First-principles data

monoclinic HfO₂ (P2₁/c), fluorine-niobium pair (F_O–Nb_Hf), charge 0, spin 1, on the O site with 3 Hf at a mean 2.08 Å, about C1 symmetry, nucleus: O with 3 Hf at 2.13 to 2.21 Å and 1 Nb at 2.20 Å, 2.2 Å from the atom with the most spin; PBEsol on HSE06 geometries; ¹⁷O isotropic hyperfine coupling constant 2.02 MHz; ¹⁷O dipolar hyperfine coupling T (A∥ = a_iso + 2T) -1.96 MHz; e²qQ/h for ¹⁷O -0.75 MHz; local spin population from Voronoi analysis 0.072 electrons
α-quartz GeO₂ (P3₁21), fluorine-yttrium pair (F_O–Y_Ge), charge -1, spin 1/2, about C1 symmetry, nucleus: O with 2 Ge at 1.74 to 1.77 Å, 1.77 Å from the atom with the most spin; DD-PBE0 on HSE06 geometries (remark: this charge is never the stable one); ¹⁷O isotropic hyperfine coupling constant -33.2 MHz; ¹⁷O dipolar hyperfine coupling T (A∥ = a_iso + 2T) -10.9 MHz; e²qQ/h for ¹⁷O -7.46 MHz; local spin population from Voronoi analysis 0.061 electrons
β-Ga₂O₃ (C2/m), titanium-zinc pair (Ti_Ga–Zn_Ga), charge +1, spin 1/2, on the Ga site with 4 O at a mean 1.84 Å and the Ga site with 6 O at a mean 2.00 Å, about C1 symmetry, nucleus: O with 2 Ga at 1.91 to 2.04 Å and 1 Zn at 1.99 Å, with the most spin; PBEsol on HSE06 geometries; ¹⁷O isotropic hyperfine coupling constant -34.2 MHz; ¹⁷O dipolar hyperfine coupling T (A∥ = a_iso + 2T) -77.8 MHz; e²qQ/h for ¹⁷O -4.57 MHz; local spin population from Voronoi analysis 0.506 electrons
wurtzite ZnO, nitrogen interstitial (Nᵢ), charge 0, spin 1/2, about Cs symmetry, nucleus: O with 4 Zn at 1.95 to 1.98 Å, 2.99 Å from the atom with the most spin, mean of 2 alike; r2SCAN on HSE06 geometries (remark: in a test radical the isotropic part was over 25% off the all-electron value); ¹⁷O isotropic hyperfine coupling constant -5.61 MHz; ¹⁷O dipolar hyperfine coupling T (A∥ = a_iso + 2T) -1.57 MHz
α-Al₂O₃, carbon-zinc pair (C_Al–Zn_Al), charge +3, spin 3/2, about C3 symmetry, nucleus: O with 4 Al at 1.87 to 2.00 Å, 2.28 Å from the atom with the most spin, mean of 3 alike; r2SCAN on HSE06 geometries (remark: a state with opposed spins is lower; the ground state is unsure; in a test radical the isotropic part was over 25% off the all-electron value); ¹⁷O isotropic hyperfine coupling constant -12.0 MHz; ¹⁷O dipolar hyperfine coupling T (A∥ = a_iso + 2T) -9.68 MHz
HfZrO4 (Pc), S on O's site, polar orthorhombic phase, Hf and Zr in alternate (001) planes, charge +1, spin 1/2, on the O site with 2 Hf and 1 Zr at a mean 2.11 Å, about C1 symmetry, nucleus: O with 2 Zr at 2.05 to 2.14 Å and 1 Hf at 2.14 Å, 3.02 Å from the atom with the most spin; HSE (remark: this charge is never the stable one); ¹⁷O isotropic hyperfine coupling constant -6.32 MHz; ¹⁷O dipolar hyperfine coupling T (A∥ = a_iso + 2T) -3.02 MHz; e²qQ/h for ¹⁷O 2.16 MHz; EFG asymmetry (Vxx − Vyy)/Vzz 0.52; local spin population from Voronoi analysis 0.017 electrons; s contribution to the site's PAW-sphere spin magnetisation 0.001 electrons
HfSiO₄ (I4₁/amd), lanthanum-hydrogen pair (La_Hf–Hᵢ), charge +1, spin 1/2, about C1 symmetry, nucleus: O with 1 Si at 1.65 Å and 1 Hf at 2.08 Å, with the most spin; r2SCAN on HSE06 geometries (remark: the defect's images may have set the spin's place; in a test radical the isotropic part was over 25% off the all-electron value); ¹⁷O isotropic hyperfine coupling constant -81.3 MHz; ¹⁷O dipolar hyperfine coupling T (A∥ = a_iso + 2T) -80.8 MHz
hexagonal La2O3 (P-3m1), Al on La's site next to Ge on La's site, charge 0, spin 1/2, about C1 symmetry, nucleus: O with 1 Ge at 1.83 Å, 1 Al at 1.86 Å and 2 La at 2.63 to 2.64 Å, 1.83 Å from the atom with the most spin; HSE (remark: this charge is never the stable one); ¹⁷O isotropic hyperfine coupling constant -60.6 MHz; ¹⁷O dipolar hyperfine coupling T (A∥ = a_iso + 2T) -12.9 MHz; e²qQ/h for ¹⁷O -4.97 MHz; EFG asymmetry (Vxx − Vyy)/Vzz 0.38; local spin population from Voronoi analysis 0.077 electrons; s contribution to the site's PAW-sphere spin magnetisation 0.007 electrons
alpha-quartz SiO2 (P3221), B on Si's site next to interstitial K, charge +1, spin 1/2, about C1 symmetry, nucleus: O with 2 Si at 1.60 to 1.62 Å, 2.48 Å from the atom with the most spin; r2SCAN on HSE06 geometries (remark: in a test radical the isotropic part was over 25% off the all-electron value); ¹⁷O isotropic hyperfine coupling constant -17.0 MHz; ¹⁷O dipolar hyperfine coupling T (A∥ = a_iso + 2T) -14.2 MHz
zircon-type ZrSiO₄, vacancy-hydrogen pair (Vac_O–Hᵢ), charge 0, spin 1/2, about Cs symmetry, nucleus: O with 1 Si at 1.62 Å and 2 Zr at 2.12 to 2.25 Å, 4.42 Å from the atom with the most spin, mean of 2 alike; HSE (remark: this charge is never the stable one); ¹⁷O isotropic hyperfine coupling constant -15.8 MHz; ¹⁷O dipolar hyperfine coupling T (A∥ = a_iso + 2T) -1.74 MHz; local spin population from Voronoi analysis 0.011 electrons; s contribution to the site's PAW-sphere spin magnetisation 0.002 electrons; Np↑ − Np↓ in the atom's PAW sphere 0.007 electrons
rutile TiO₂, aluminum-fluorine pair (Al_Ti–F_O), charge -1, spin 1/2, about C1 symmetry, nucleus: O with 3 Ti at 1.88 to 2.04 Å, 2.04 Å from the atom with the most spin, mean of 2 alike; HSE; ¹⁷O isotropic hyperfine coupling constant 5.20 MHz; ¹⁷O dipolar hyperfine coupling T (A∥ = a_iso + 2T) -2.32 MHz; e²qQ/h for ¹⁷O 1.34 MHz; EFG asymmetry (Vxx − Vyy)/Vzz 0.88; local spin population from Voronoi analysis 0.015 electrons; s contribution to the site's PAW-sphere spin magnetisation -0.001 electrons
monoclinic ZrO₂, gallium-nitrogen pair (Ga_Zr–N_O), charge -1, spin 1/2, on the O site with 3 Zr at a mean 2.09 Å, about C1 symmetry, nucleus: O with 4 Zr at 2.13 to 2.30 Å, 3.06 Å from the atom with the most spin; DD-PBE0 on HSE06 geometries (remark: this charge is never the stable one); ¹⁷O isotropic hyperfine coupling constant -4.28 MHz; ¹⁷O dipolar hyperfine coupling T (A∥ = a_iso + 2T) -2.02 MHz; e²qQ/h for ¹⁷O -0.70 MHz; local spin population from Voronoi analysis 0.012 electrons
cubic In₂O₃, osmium dopant on an indium site (Os_In), charge +2, spin 3/2, on the In site with 6 O at a mean 2.18 Å, about S6 symmetry, nucleus: O with 4 In at 2.10 to 2.26 Å, 4.05 Å from the atom with the most spin, mean of 6 alike; HSE; ¹⁷O isotropic hyperfine coupling constant -2.51 MHz; ¹⁷O dipolar hyperfine coupling T (A∥ = a_iso + 2T) -0.56 MHz; e²qQ/h for ¹⁷O -1.47 MHz; EFG asymmetry (Vxx − Vyy)/Vzz 0.29; local spin population from Voronoi analysis 0.017 electrons; s contribution to the site's PAW-sphere spin magnetisation 0.001 electrons
sinoite (Si₂N₂O), nitrogen-oxygen pair (N_O–O_N), charge -1, spin 1/2, about C1 symmetry, nucleus: O with 2 Si at 1.61 to 1.63 Å, 1.61 Å from the atom with the most spin; r2SCAN on HSE06 geometries (remark: this charge is never the stable one; in a test radical the isotropic part was over 25% off the all-electron value); ¹⁷O isotropic hyperfine coupling constant -40.1 MHz; ¹⁷O dipolar hyperfine coupling T (A∥ = a_iso + 2T) -15.2 MHz
MgO (Fm3̄m), nitrogen-sodium pair (N_O–Na_Mg), charge -1, spin 1/2, about C4v symmetry, nucleus: O with 6 Mg at 2.09 to 2.14 Å, 2.94 Å from the atom with the most spin, mean of 4 alike; DD-PBE0 on HSE06 geometries; ¹⁷O isotropic hyperfine coupling constant -5.07 MHz; ¹⁷O dipolar hyperfine coupling T (A∥ = a_iso + 2T) -2.85 MHz; e²qQ/h for ¹⁷O -0.15 MHz; local spin population from Voronoi analysis 0.014 electrons
cubic Y₂O₃, germanium-nitrogen pair (Ge_Y–N_O), charge +1, spin 1/2, on the Y site with 6 O at a mean 2.28 Å, about C1 symmetry, nucleus: O with 1 Ge at 1.83 Å and 3 Y at 2.38 to 2.48 Å, 2.84 Å from the atom with the most spin; DD-PBE0 on HSE06 geometries; ¹⁷O isotropic hyperfine coupling constant -5.56 MHz; ¹⁷O dipolar hyperfine coupling T (A∥ = a_iso + 2T) -3.73 MHz; e²qQ/h for ¹⁷O -5.02 MHz; local spin population from Voronoi analysis 0.019 electrons